DFT results

r2SCAN gives orthorhombic Ca₂PdSi (Amm2) a resistivity ρ at 300 K of 46.4 micro-ohm cm. HSE06 predicts that tetragonal MgSc₂Pd₃ (P4/mmm) (+2.4% uniaxial deformation along [110]) (remark: doubtful) has a density of states N(E) averaged over approximately E_F ± 0.2 eV of 0.423 states/eV per atom. WC gives tetragonal Y₃Ag₂Al (P4/mmm) an atomic volume of 23.0 Å³/atom. r2SCAN predicts that rhombohedral InGa₅BAs₇ (R3m) (-3% uniaxial deformation along [0001]) (remark: without LO-TO splitting) has a highest Γ-point phonon frequency of 650 cm⁻¹. OFR2 predicts that tetragonal RuPb₂ (I4/mcm) (pressure: 6 GPa) has an atomic volume of 20.4 Å³/atom. PBEsol gives TaAgAl (Imma) an atomic volume of 16.0 Å³/atom. MS2 predicts that ScHfTi2N4 (P2/m) (remark: doubtful: it includes the strain energy of another functional's geometry) has a ΔH_f of -1.91 eV atom⁻¹. HSE06 gives CsRbThSnS4 (P2/m) (remark: without LO-TO splitting) a highest Γ-point phonon frequency of 294 cm⁻¹. SevenNet-l3i5 (machine-learned potential) gives HgInBr (F-43m) a ΔH_f of -0.34 eV atom⁻¹. SevenNet-0+D3(BJ) (machine-learned potential) gives cubic lanthanum niobate (F4̄3m) a lowest Γ-point phonon frequency excluding acoustic modes (imaginary reported as negative) of 49.82 cm⁻¹. PET-OMAD-S (machine-learned potential) gives cubic Sc₂RuNi (Fm3̄m) a bulk modulus of 128 GPa. optB88-vdW predicts that Ca2AlSi (Amm2) has a ΔH_f of -0.51 eV atom⁻¹. DD-RSH-CAM predicts that orthorhombic K₄Cu₄SeS₃ (Imm2) ((010) biaxial strain, ε = +1.2%) has a calculated energy band gap of 2.09 eV. HSEsol gives orthorhombic YSc₂InN₄ (Pmmm) a calculated energy band gap of 1.64 eV. Stillinger-Weber (force field) gives rhombohedral Cd₅SSe₃Te (R3m) (pressure: 4 GPa) a lowest Γ-point phonon frequency excluding acoustic modes (imaginary reported as negative) of 38.91 cm⁻¹. MGGAC predicts that GaAl2NP2 (Cm) has an average electron effective mass of 0.39 m_0. HISS+SOC predicts that Hf3NbS8 (P-3m1) has a density of states N(E) averaged over approximately E_F ± 0.4 eV of 0.295 states/eV per atom. WC predicts that Sr2HgO2Br2 (C2/m) has an average electron effective mass of 0.43 m_0. HSE06 gives cubic ZrAuZn₂ (Fm3̄m) a lowest Γ-point phonon frequency excluding acoustic modes (imaginary reported as negative) of 95.88 cm⁻¹. r²SCAN+SOC predicts that tetragonal PtAuSn₄ (P4/mmm) has a density of states N(E) averaged over approximately E_F ± 0.2 eV of 0.397 states/eV per atom. DD-r²SCANH predicts that Cd3In2GaP3Se3 (Cm) has a calculated energy band gap of 1.63 eV. PBEsol predicts that hexagonal Ta₂V₃C₂N₃ (P6̄m2) (remark: without LO-TO splitting) has a highest Γ-point phonon frequency of 715 cm⁻¹. r2SCAN gives NaSr2LaSe4 (P2/m) (-1.5% biaxial strain in the (001) plane) an a-axis length of 7.407 Å, a length of lattice vector b of 4.340 Å, a unit cell dimension c of 7.618 Å, a density of 4.667 g/cm^3, an average nearest-neighbor distance ⟨d_NN⟩ of 3.023 Å and a min. Se–1NN distance of 2.986 Å. HSE06+D3(BJ) gives Sb2Se2Te (R3m) (-3% uniaxial strain along [0001]) a calculated energy band gap of 0.31 eV. r2SCAN gives monoclinic Ba₂Ca₂Ag₄AsP₃ (Cm) a maximum phonon frequency at Γ (simulation cell) of 276.9 cm⁻¹ and a mixing energy relative to BaCaAg₂As₂ and BaCaAg₂P₂ in the P3̄m1 structure of 1.991 meV/atom. MACE-MPA-0 (machine-learned potential) predicts that monoclinic Ag₂In₄Ni₂BiSb₃ (C2) has an atomic volume of 22.3 Å³/atom. HSE06+D3(BJ) predicts that trigonal IrTeBr (P3m1) has an atomic volume of 23.6 Å³/atom. LDA predicts that Ba2Pt2Zn (Immm) has a density of states N(E) averaged over approximately E_F ± 0.2 eV of 0.599 states/eV per atom. LAK predicts that orthorhombic Ca₂Au₃Si (Pmm2) (with the lattice vectors of Sr₂Au₃Si) has a calculated energy band gap of 0.00 eV. PBEsol gives tetragonal ScZrTaO₆ (P4₂nm) a calculated E_g (direct) of 3.429 eV. vdW-DF-cx predicts that tetragonal Ca₂IrAgC (P4/mmm) has a density of states N(E) averaged over approximately E_F ± 0.2 eV of 0.361 states/eV per atom. LDA gives cubic TaMoW₂ (Fm3̄m) (with the lattice vectors of TaNbW₂) (remark: doubtful) a mean Fermi velocity ⟨v_F⟩ of 7.973 10⁵ m/s.